DFT results

When Sr2Pd4In3Sn [P-4m2] is calculated with r2SCAN, the maximum ρλ over the transport axes is 30.3 ×10⁻¹⁶ Ω m².

We ran r²SCAN+rVV10 on monoclinic Bi<sub>5</sub>Ga<sub>2</sub>Sr<sub>4</sub> [P2/m, No. 10] and found that its maximum ρλ over the transport axes is 38.9 ×10⁻¹⁶ Ω m².

We ran r2SCAN on Ca2NiGa3 [P63/mmc] and found that its maximum ρλ over the transport axes is 23.9 ×10⁻¹⁶ Ω m².

When monoclinic Ga<sub>2</sub>Au<sub>3</sub>La [C2/m, No. 12] is calculated with r2SCAN, the maximum ρλ over the transport axes is 30.3 ×10⁻¹⁶ Ω m².

We ran r2SCAN on tetragonal Al<sub>3</sub>Co<sub>4</sub>Ti [I4/mmm, No. 139] and found that its maximum ρλ over the transport axes is 380 ×10⁻¹⁶ Ω m².

We ran r2SCAN on rhombohedral Mn<sub>4</sub>NbSc [R3m, No. 160] and found that its maximum ρλ over the transport axes is 16.9 ×10⁻¹⁶ Ω m² and its spin polarization of the current is 49 %.

When rhombohedral GaZnPtSr [R3m, No. 160] is calculated with r2SCAN, the maximum ρλ over the transport axes is 42.2 ×10⁻¹⁶ Ω m².

We ran r2SCAN on TiCrIr2B2 [P-62m] and found that its maximum ρλ over the transport axes is 80.5 ×10⁻¹⁶ Ω m² and its spin polarization of the current is -7 %.

When orthorhombic Ga<sub>2</sub>In<sub>3</sub>Mg<sub>8</sub> [Cmmm, No. 65] is calculated with r2SCAN, the maximum ρλ over the transport axes is 27.3 ×10⁻¹⁶ Ω m².

We ran r2SCAN on tetragonal Ga<sub>12</sub>ZnAg<sub>3</sub> [P4/mmm, No. 123] and found that its maximum ρλ over the transport axes is 8.51 ×10⁻¹⁶ Ω m².

We ran r2SCAN on monoclinic V<sub>3</sub>PtO<sub>9</sub> [C2/c, No. 15] and found that its maximum ρλ over the transport axes is 178 ×10⁻¹⁶ Ω m² and its spin polarization of the current is 64 %.

When YRuRhSi2 [I-4m2] is calculated with r2SCAN, the maximum ρλ over the transport axes is 18.5 ×10⁻¹⁶ Ω m².